{"formula": "Si", "sg": "Fd3̄m", "case": "gold replacing silicon at the Frank partial dislocation bordering an inserted extra plane, Burgers vector 1/3⟨111⟩, line along ⟨110⟩, fault plane (111), core structure: 5/7 ring, with every atom fourfold, one defect per 15.4 Å of line", "xc": "HSE06 on r2SCAN geometries", "remark": "not checked against measurements", "stable q (core site, EF − EV = Eg/2) [e]": -1, "lowest-formation-energy charge state in the bulk crystal, EF at midgap [e]": 0.00, "charge transition level ε(+1/0) in the bulk, relative to the VBM [eV]": 0.26, "charge transition level ε(0/-1) in the bulk, relative to the VBM [eV]": 0.67}